Simulation summary

| Formula | Symmetry | Case | experiment | Theory | Remark | Result |
|---|---|---|---|---|---|---|
| CdGa4As4S | R3m | As on S's site | - | r2SCAN with HSE06 band edges | - | (0/1-) acceptor level above the valence band 0.04 eV; (0/1-) acceptor level below the conduction band 1.20 eV |
| diamond-cubic C | Fd-3m, No. 227 | interstitial cobalt (Co_{i}) diffusion, q = 0, unpaired electrons: 1 | - | DFT (r2SCAN) | - | E_mig for 3D diffusion 0.40 eV |
| cubic RhNbGe | F-43m, No. 216 | H_{i} center, growth conditions giving the lowest defect formation energy | - | r2SCAN with HSE06 band edges | - | charge-state +1 formation energy (EF at the VB maximum) 0.61 eV; charge-state 0 formation energy (EF at the VB maximum) 1.95 eV; charge-state -1 formation energy (EF at the VB maximum) 3.38 eV |
| triclinic Mo3Fe2AgO12 | P-1, No. 2 | (1 0 0) surface, O-terminated, with O and Ag beneath | - | r2SCAN+U | - | local magnetic moment of the topmost Fe atoms 3.89 Bohr magnetons |
| LiMg4Ru2H13 | P63/mmc | (10-11) surface, ending in MgH over MgH3 | - | DFT (r2SCAN) | - | displacement of surface hydrogen atoms away from the middle of the slab 0.43 Å; displacement of surface magnesium atoms away from the middle of the slab -0.31 Å |
| trigonal GaInMgF6 | P312, No. 149 | (11-20) surface, F-terminated, with F and F beneath, from the bulk band edges | - | DFT (r2SCAN) | - | electron affinity χ 2.44 eV |
| Nd2Mn3Sb4S12 | P-1 | (01-1) surface, ending in S over S, from the bulk band edges | - | DFT (r2SCAN) | 4f levels left out | ionisation energy 5.12 eV |
| 15R-ZnS | R3m, No. 160 | (01-12) surface, terminated by a half-occupied layer of S, with Zn, S and Zn beneath, from the bulk band edges | ZnS (phase not stated): electron affinity = 4 eV | DFT (r2SCAN) | - | electron affinity χ 3.73 eV |
| tetragonal Ga2SiSe | I-42d, No. 122 | V_{Se} center | - | hybrid DFT (HSE06) | further charges may be stable | (2+/0) transition level above the valence band 0.63 eV; (2+/0) transition level below the conduction band 1.12 eV; (0/2-) transition level above the valence band 1.23 eV; (0/2-) transition level below the conduction band 0.52 eV |
| fcc Pt | - | dilute solid solution of aluminum | - | DFT (r2SCAN) | it replaces Pt | enthalpy of dissolution of the solute from its elemental form -2.98 eV; solution energy at the solubility limit 0.08 eV; solute misfit volume -2.0 Å³ per solute atom; maximum binding energy between the solute and a neighbouring vacancy -0.02 eV |
| D022 TaPd3 | I4/mmm | (001) surface, ending in TaPd over 2 Pd | - | DFT (r2SCAN) | - | vacuum work function 4.90 eV |
| monoclinic MgCaSi2O6 | C2/c, No. 15 | V_{Mg} center | - | r2SCAN with HSE06 band edges | - | (1-/2-) double acceptor level above the valence band 3.09 eV; (1-/2-) double acceptor level below the conduction band 3.41 eV |
| tetragonal Sc4CON2 | I4/mmm, No. 139 | (1 0 1) surface, ScO-terminated, with ScN beneath | - | DFT (r2SCAN) | - | vacuum work function 1.40 eV |
| RbDyS2 | R-3m | P on S's site | - | r2SCAN+rVV10 with HSE06 band edges | - | luminescence band width at room temperature for capture of an electron by the defect with charge 0 0.40 eV |
| monoclinic BeSrF4 | P2_1/c, No. 14 | (0 1 0) surface, SrF-terminated, with F beneath, from the bulk band edges | - | hybrid DFT (HSE06) | - | electron affinity χ -1.00 eV |
| HfTi2Pd4Sb4 | I-42m | (101) surface, ending in half a plane of Sb over Pd, from the bulk band edges | - | hybrid DFT (HSE06) | - | electron affinity χ 3.82 eV |
| trigonal Ta6Mg3O11 | P-3m1, No. 164 | (01-11) surface, terminated by a half-occupied layer of Mg, with Ta beneath, from the bulk band edges | - | DFT (r2SCAN) | - | electron affinity χ 1.92 eV |
| monoclinic ZrO2 | - | interstitial helium (He_{i}) diffusion, q = 0 | - | CCSD(T) embedded in RPA+ | this method missed its lab check | migration energy within the (1 0 0) plane 1.65 eV |
| Ge3Te4 | R-3m | - | - | r2SCAN+rVV10 | - | layer strain upon isolation from the bulk -0.3 %; layer-to-layer distance in the crystal 13.69 Å; minimum interatomic separation between neighbouring layers 3.96 Å |
| monoclinic C4H6O7Sr | P2_1, No. 4 | (1 0 -1) surface, terminated by H (out of CH), with 2 O, H, H, O, C, C (out of CH) and H beneath | - | r2SCAN+rVV10 | - | γ_surf 0.42 J/m² |
| B0.967Ru0.033As | F-43m, No. 216 | randomly mixed alloy | - | DFT (r2SCAN) | - | enthalpy of mixing 39.4 meV/atom; interaction parameter Ω 2.443 eV per shared site; spin magnetisation per atom 0.02 Bohr magnetons per atom; density 5.29 g/cm³; excess volume relative to Vegard's law 0.3 % |
| Ca5In2N4 | Cmce | (010) surface, ending in N over Ca and, on the other side, ending in Ca over InN | - | DFT (r2SCAN) | - | averaged surface energy E_surf 1.04 J/m²; mean surface stress (fxx + fyy)/2 (tension positive) 0.8 N/m |
| hexagonal PbHgSr | P6_3mc, No. 186 | (10-10) surface, terminated by a half-occupied layer of Sr, with HgPb beneath | - | DFT (r2SCAN) | - | half the trace of the surface stress tensor (tensile positive) 0.2 N/m |
| rhombohedral PtZnBa3O6 | R-3c, No. 167 | K_{Ba} center | - | r2SCAN with HSE06 band edges | further charges may be stable | E_ZPL (electron capture, initial charge 0) 3.68 eV; dFC (electron capture, initial charge state 0) 0.60 eV; ⟨ħω⟩ (e⁻ capture, initial q = 0) 64 meV; lower limit of the Huang-Rhys parameter for electron capture at q = 0 9.3; classical energy barrier to non-radiative electron capture by the defect in charge state 0 3.99 eV; PL peak position for radiative electron capture by the 0 charge state 3.09 eV |
| monoclinic Bi2SO10Te2 | C2/c, No. 15 | H_{i} center | - | r2SCAN with HSE06 band edges | - | (1+/1-) transition level above the valence band 3.32 eV; (1+/1-) transition level below the conduction band 1.62 eV |
| triclinic FeH10C8O12 | P-1, No. 2 | - | - | r2SCAN+U+rVV10 | - | E_hull 195 meV/atom; density 2.11 g/cm³ |
| AgZn3InS5 | P1 | interstitial H | - | r2SCAN with HSE06 band edges | - | (1+/1-) transition level above the valence band 1.94 eV; (1+/1-) transition level below the conduction band 0.47 eV |
| BiB2O4F | P32 | O on F's site | - | hybrid DFT (HSE06) | - | (0/1-) acceptor level above the valence band 1.74 eV; (0/1-) acceptor level below the conduction band 4.21 eV |
| orthorhombic K3ErSi3O10H2 | Pnma, No. 62 | V_{K} center, crystallographic site 8d, x/a = 0.14, y/b = 0.02, z/c = 0.41 | - | hybrid DFT (HSE06) | further charges may be stable; 4f levels left out | (0/1-) acceptor level above the valence band 0.71 eV; (0/1-) acceptor level below the conduction band 5.82 eV |
| orthorhombic SnRh2 | Pnma, No. 62 | V_{Rh}^0 center, 4c site (0.17, 0.25, 0.57), under Rh-rich conditions | - | DFT (r2SCAN) | - | ΔEf without atomic relaxation 0.93 eV |
| orthorhombic Ba2SiO4 | Pnma, No. 62 | (1 0 0) surface, Ba-terminated, with 3 O, Si and BaO beneath, from the bulk band edges | - | hybrid DFT (HSE06) | - | electron affinity χ -0.38 eV |
| orthorhombic Bi2O6Se | Ccce, No. 68 | - | - | r2SCAN with HSE06 band edges | - | p-type Fermi-level pinning energy relative to the valence band maximum 1.80 eV; EC − EF at the n-type dopability limit 1.27 eV |